First-principles data

Crystal	System	Method	Remark	Result
CaF2 (111) surface	ligand transfer F* + Hacac → acac* + HF, which hands acac to a top Ca atom (originally bonded to 7 F), 1.52 nm² surface cell	r2SCAN+rVV10	not checked against measurements	adsorption energy before reaction (negative if bound) -0.90 eV; reaction energy (from the separated reactants to the separated products) 0.54 eV; reaction energy (from the separated reactants to the adsorbed products, before desorption) -0.28 eV; desorption energy of the gaseous product 0.82 eV
rutile tin dioxide	Ga atom occupying a Sn lattice site, spin-polarized, total moment 1 μB at charge state 0 and 0 μB at charge state -1	HISS	-	mass-weighted displacement ΔQ between the charge states (0/-1) 3.41 amu^½ Å; largest displacement of an atom between the charge states (0/-1) 0.23 Å
W(NtBu)2(NMe2)2 adsorbed on Ge(100)-(2×1), with one Cl on each dimer atom	coverage 0.39 per nm², intact	r2SCAN+rVV10	the gap nearly closes, so it's sensitive to the cell and method	deformation energy of the surface 0.01 eV; deformation energy of the adsorbate 0.03 eV; interaction energy of the deformed adsorbate and surface -0.67 eV; nonlocal dispersion term of the adsorption energy -0.49 eV
(-111) surface of monoclinic ZrO2, originally clean, then Br-substituted (O replaced by 2 Br, 5.3 per nm²)	recoil ejection of ZrBr2 from the surface, outward normal recoil direction for the entire ZrBr2 unit, held by 2 Zr-O and 2 Zr-Br bonds to the surface, Zr 1.93 Å below the uppermost atom, 1.33 nm² slab at 0 K	r2SCAN molecular dynamics	not checked against measurements; it probably comes clear as an ion, and the cost of making it neutral is counted; may be off, as the trajectory didn't conserve energy well; the threshold for a recoil of one of its atoms alone could be quite different	threshold recoil energy (at which the Zr leaves as fragment of 1 Zr, 3 Br and 1 O) 11.8 eV